reaction Mo(PhEt)2* → Mo(cyclo[C(CHCH3)CHCHCHCHCH])(PhEt)* + H* on Mo(110) precovered with 4.6 O per nm², 1.75 nm² cell, PhEt: ethylbenzene by optB88-vdW//rev-vdW-DF2 (remark: the same calculation in rev-vdW-DF2 missed its lab check on clean surfaces' barriers; any barrier to entering the layer is left out) => energy of the transition state relative to the gas-phase reactant -1.51 eV